{"formula": "Co3Ti(PO4)4", "sg": "Pm", "xc": "r2SCAN+U", "Pugh's ratio B/G": 1.25, "longitudinal wave velocity [km/s]": 5.99, "transverse sound velocity [km/s]": 3.73, "average acoustic velocity [km/s]": 4.11, "TD [K]": 545, "κ_min [W/(m K)]": 1.5}
{"formula": "YPd5S", "sg": "P4/mmm", "xc": "r²SCAN", "remark": "metallic, and in good metals electrons carry most of the heat", "Pugh's ratio B/G": 3.58, "longitudinal wave velocity [km/s]": 4.52, "transverse sound velocity [km/s]": 2.04, "average acoustic velocity [km/s]": 2.30, "TD [K]": 269, "κ_min [W/(m K)]": 0.74}
{"formula": "CaO6Si2V", "sg": "C2/c, no. 15", "xc": "r2SCAN+U", "Pugh's ratio B/G": 1.80, "longitudinal wave velocity [km/s]": 7.54, "transverse sound velocity [km/s]": 4.26, "average acoustic velocity [km/s]": 4.74, "TD [K]": 629, "κ_min [W/(m K)]": 1.8}
{"formula": "CuIn2PSe2", "sg": "I-4m2", "xc": "r2SCAN+rVV10", "Pugh's ratio B/G": 2.55, "longitudinal wave velocity [km/s]": 4.32, "transverse sound velocity [km/s]": 2.19, "average acoustic velocity [km/s]": 2.46, "TD [K]": 252, "κ_min [W/(m K)]": 0.57}
{"formula": "Al3CuPt4", "sg": "I4/mmm, no. 139", "xc": "r²SCAN", "remark": "metallic, and in good metals electrons carry most of the heat", "Pugh's ratio B/G": 2.38, "longitudinal wave velocity [km/s]": 4.90, "transverse sound velocity [km/s]": 2.54, "average acoustic velocity [km/s]": 2.84, "TD [K]": 351, "κ_min [W/(m K)]": 0.95}
{"formula": "La4PSe2Sn", "sg": "P2/m, no. 10", "xc": "r2SCAN+rVV10", "remark": "metallic, and in good metals electrons carry most of the heat", "Pugh's ratio B/G": 1.74, "longitudinal wave velocity [km/s]": 4.42, "transverse sound velocity [km/s]": 2.52, "average acoustic velocity [km/s]": 2.80, "TD [K]": 268, "κ_min [W/(m K)]": 0.55}
{"formula": "AsAuLa4S2", "sg": "P2/m, no. 10", "xc": "r2SCAN+rVV10", "remark": "metallic, and in good metals electrons carry most of the heat", "Pugh's ratio B/G": 2.43, "longitudinal wave velocity [km/s]": 4.16, "transverse sound velocity [km/s]": 2.14, "average acoustic velocity [km/s]": 2.40, "TD [K]": 237, "κ_min [W/(m K)]": 0.52}
{"formula": "PdCu3Al4", "sg": "P4/mmm", "xc": "r²SCAN", "remark": "metallic, and in good metals electrons carry most of the heat", "Pugh's ratio B/G": 2.53, "longitudinal wave velocity [km/s]": 5.88, "transverse sound velocity [km/s]": 2.99, "average acoustic velocity [km/s]": 3.35, "TD [K]": 422, "κ_min [W/(m K)]": 1.2}
{"formula": "BiK3Te3", "sg": "P213, no. 198", "xc": "r2SCAN+rVV10", "Pugh's ratio B/G": 1.74, "longitudinal wave velocity [km/s]": 2.33, "transverse sound velocity [km/s]": 1.33, "average acoustic velocity [km/s]": 1.48, "TD [K]": 130, "κ_min [W/(m K)]": 0.24}
{"formula": "Mn3O6W", "sg": "R-3, no. 148", "xc": "r2SCAN+U", "Pugh's ratio B/G": 2.78, "longitudinal wave velocity [km/s]": 5.74, "transverse sound velocity [km/s]": 2.83, "average acoustic velocity [km/s]": 3.18, "TD [K]": 414, "κ_min [W/(m K)]": 1.2}
{"formula": "AgIn2Mg4", "sg": "Cmmm, no. 65", "xc": "r²SCAN", "remark": "metallic, and in good metals electrons carry most of the heat", "Pugh's ratio B/G": 1.92, "longitudinal wave velocity [km/s]": 4.15, "transverse sound velocity [km/s]": 2.30, "average acoustic velocity [km/s]": 2.57, "TD [K]": 270, "κ_min [W/(m K)]": 0.61}
{"formula": "RhRu5Y6", "sg": "Immm, no. 71", "xc": "r²SCAN", "remark": "metallic, and in good metals electrons carry most of the heat", "Pugh's ratio B/G": 2.34, "longitudinal wave velocity [km/s]": 4.81, "transverse sound velocity [km/s]": 2.51, "average acoustic velocity [km/s]": 2.81, "TD [K]": 310, "κ_min [W/(m K)]": 0.75}
{"formula": "marcasite lithium superoxide", "xc": "r²SCAN", "Pugh's ratio B/G": 1.41, "longitudinal wave velocity [km/s]": 6.61, "transverse sound velocity [km/s]": 3.99, "average acoustic velocity [km/s]": 4.41, "TD [K]": 632, "κ_min [W/(m K)]": 1.9}
{"formula": "Ga3Ni4SnSr2", "sg": "P-4m2, no. 115", "xc": "r²SCAN", "remark": "metallic, and in good metals electrons carry most of the heat", "Pugh's ratio B/G": 2.72, "longitudinal wave velocity [km/s]": 4.36, "transverse sound velocity [km/s]": 2.16, "average acoustic velocity [km/s]": 2.43, "TD [K]": 274, "κ_min [W/(m K)]": 0.69}
{"formula": "Ca2AlRhO5", "sg": "Cmc21", "xc": "r²SCAN", "Pugh's ratio B/G": 1.86, "longitudinal wave velocity [km/s]": 6.75, "transverse sound velocity [km/s]": 3.78, "average acoustic velocity [km/s]": 4.21, "TD [K]": 557, "κ_min [W/(m K)]": 1.6}
{"formula": "Ca2In3", "sg": "Fdd2", "xc": "r²SCAN", "remark": "metallic, and in good metals electrons carry most of the heat", "Pugh's ratio B/G": 1.64, "longitudinal wave velocity [km/s]": 3.82, "transverse sound velocity [km/s]": 2.21, "average acoustic velocity [km/s]": 2.46, "TD [K]": 240, "κ_min [W/(m K)]": 0.49}